Computed values

We ran ωB97X-D3(BJ) on gaseous RuBr3 (name: ruthenium tribromide) and found that its shortest Ru-Br distance (center to ligand) is 2.290 Å, its longest Ru-Br distance (center to ligand) is 2.331 Å, its smallest Br-Ru-Br angle is 105 degrees and its largest Br-Ru-Br angle is 150 degrees.